Formula & Symmetry & Case & Functional & Remark & Result \\
\hline
Ru$_{2}$CuAg$_{3}$ & #38 & - & GGA-PBEsol & - & density of states within about 0.2 eV of the Fermi level 1.156 states/eV per atom; largest spin moment on one atom 0.000 μB \\
NiLaSb$_{2}$ & #129 & - & HSE06 & - & density of states within about 0.2 eV of the Fermi level 0.427 states/eV per atom \\
Au$_{4}$SrAs$_{4}$ & #87 & - & HSE06 & - & density of states within about 0.2 eV of the Fermi level 0.186 states/eV per atom \\
Co$_{4}$Ir$_{3}$ & #160 & uniaxially strained by -1% along [1$\bar{1}$00] & GGA-PBEsol & - & density of states within about 0.2 eV of the Fermi level 1.178 states/eV per atom; spin polarisation near the Fermi level -27.24 %; largest spin moment on one atom 1.768 μB; energy relative to the unstrained cell 1.913 meV/atom; uniaxial stress, positive in tension -4.936 GPa \\
Li$_{3}$SbTe$_{4}$ & #65 & - & r²SCAN-L & - & density of states within about 0.2 eV of the Fermi level 0.225 states/eV per atom \\
Al$_{4}$Nb & #87 & - & HSE06 & - & density of states within about 0.2 eV of the Fermi level 0.402 states/eV per atom \\
Ni$_{2}$Co & #12 & - & r²SCAN & - & density of states within about 0.2 eV of the Fermi level 0.859 states/eV per atom; spin polarisation near the Fermi level -68.64 %; largest spin moment on one atom 1.906 μB \\
Bi$_{2}$Cu$_{2}$AuNi$_{3}$ & #38 & constrained to the Ni$_{3}$AuCu$_{2}$Sn$_{2}$ lattice & GGA-PBEsol & - & density of states within about 0.2 eV of the Fermi level 0.506 states/eV per atom \\
SnZn$_{4}$Au$_{5}$ & #123 & - & r²SCAN & doubtful & density of states within about 0.2 eV of the Fermi level 0.264 states/eV per atom \\
Ga4AlN2As3 & R3m & - & GGA-PBEsol & - & density of states within about 0.2 eV of the Fermi level 0.075 states/eV per atom \\
CrB-type niobium monoboride & - & +3% (010) biaxial strain & r²SCAN & - & density of states within about 0.2 eV of the Fermi level 0.225 states/eV per atom; mean Fermi velocity 5.607 10⁵ m/s; energy relative to the unstrained cell 37.74 meV/atom; mean in-plane stress, positive in tension 16.93 GPa \\
TiMn$_{2}$FeO$_{6}$ & #146 & - & GGA-PBEsol & - & density of states within about 0.2 eV of the Fermi level 0.507 states/eV per atom; spin polarisation near the Fermi level -76.88 %; largest spin moment on one atom 3.771 μB; Poisson's ratio (Hill average) 0.335; longitudinal speed of sound in a polycrystal 7.092 km/s; transverse speed of sound in a polycrystal 3.534 km/s \\
Nb$_{4}$Ta$_{3}$ & #160 & - & vdW-DF3-opt1 & - & density of states within about 0.2 eV of the Fermi level 1.465 states/eV per atom \\
Al$_{2}$Cu$_{2}$Pd$_{2}$TiZr & #115 & uniaxial ε_[001] = +2.25%, ε$_{⊥}$ = 0 & HSE06 & - & density of states within about 0.2 eV of the Fermi level 0.299 states/eV per atom \\
Fe$_{5}$Sc & #191 & sheared by +3% between the [1$\bar{1}$00] and [11$\bar{2}$0] axes & r²SCAN & - & density of states within about 0.2 eV of the Fermi level 0.797 states/eV per atom; spin polarisation near the Fermi level -63.34 %; largest spin moment on one atom 2.681 μB; energy relative to the unstrained cell 2.216 meV/atom; shear stress 1.723 GPa \\
Pd$_{2}$CoTi$_{3}$Ge$_{3}$ & #38 & - & TPSS & - & density of states within about 0.2 eV of the Fermi level 0.811 states/eV per atom \\